Simulation summary

r2SCAN predicts that Sc4AgP in F-43m has a formation energy from the elements of -0.67 eV per atom.

r2SCAN gives MnFe3 in Imm2 an unscreened Drude plasma energy of 6.14 eV, a minimum unscreened plasma energy over polarizations of 5.85 eV, a lowest plasmon energy of 15.12 eV, a −ε′/ε″ (633 nm) of 0.06, an absorptance averaged over the solar spectrum in the opaque limit of 38 % and a daylight transmission at 10 nm thickness of 25 %.

r2SCAN predicts that NaNd2RuO6 in P2_1/c has an energy offset ΔE to the next same-spin valence band of 0.04 eV.

r2SCAN gives Sc4Ir2Ag in R-3m a N(E_F) including spin-orbit coupling of 0.55 per eV per atom.